First-principles data

GGA-PBEsol run on Y₃Sb₂Se(11-20) slab (space group P-3m1, #164), 8.5 Å film finished: density of states within about 0.2 eV of the Fermi level = 0.414 states/eV per atom
HSE06 run on ZrScS (space group P4/nmm, #129) finished: density of states within about 0.2 eV of the Fermi level = 0.490 states/eV per atom
LDA run on Ag₂H₂F₅ (space group Immm, #71) finished: density of states within about 0.2 eV of the Fermi level = 0.545 states/eV per atom
GAM run on TaZrC₂, (010) slab, about 9 Å thick, with W for the outermost Ta finished: density of states within about 0.2 eV of the Fermi level = 0.298 states/eV per atom
r²SCAN run on GaIn₂AgSc₄ (space group R-3m, #166) finished: density of states within about 0.2 eV of the Fermi level = 0.795 states/eV per atom
vdW-DF-cx run on MoNbSi(0 0 1) slab (space group Pnma, #62), 8.0 Å film finished: density of states within about 0.2 eV of the Fermi level = 0.800 states/eV per atom
GGA-PBEsol run on Cu₅AgPt₄, (101) slab, about 8 Å thick ({501} on the underlying tetragonal axes), with Ni for the outermost Cu finished: density of states within about 0.2 eV of the Fermi level = 0.973 states/eV per atom, spin polarisation near the Fermi level = -13.65 %, largest spin moment on one atom = 0.574 μB
HSE06 run on ordered MoSi₀.₅Ge₁.₅(0 1 0) slab (space group Cm, #8), 6.5 Å film finished: density of states within about 0.2 eV of the Fermi level = 0.516 states/eV per atom
r2SCAN+SOC run on SrBaGe₃ (space group Cmcm, #63) finished: density of states within about 0.2 eV of the Fermi level = 0.501 states/eV per atom
LDA run on In₂CuLa, (001) slab, about 11 Å thick (on the ordered crystal's own axes), with Al for the outermost In finished: density of states within about 0.2 eV of the Fermi level = 0.683 states/eV per atom
LDA run on Sn₄Cu₂Ni(0 1 0) slab (space group C2/m, #12), 10.3 Å film finished: density of states within about 0.2 eV of the Fermi level = 0.411 states/eV per atom
HSE06 run on Mo₂TaCN₂ (space group P-6m2, #187) finished: density of states within about 0.2 eV of the Fermi level = 0.260 states/eV per atom
r²SCAN run on TmRbO₂ (space group R-3m, #166) (remark: doubtful: the run may have ended in a false, metastable or unconverged electronic or spin state) finished: density of states within about 0.2 eV of the Fermi level = 1.380 states/eV per atom, mean Fermi velocity = 0.132 10⁵ m/s, spin polarisation near the Fermi level = -100 %
GGA-PBEsol run on CuAu₂Ta, (110) slab, about 8 Å thick, with Li for the outermost Au finished: density of states within about 0.2 eV of the Fermi level = 0.756 states/eV per atom
HSE06 run on NbSiSb (space group P4/nmm) finished: density of states within about 0.2 eV of the Fermi level = 0.124 states/eV per atom
GGA-PBEsol run on TiCo (space group Pnma), (010) surface, 6.1 Å film finished: density of states within about 0.2 eV of the Fermi level = 1.217 states/eV per atom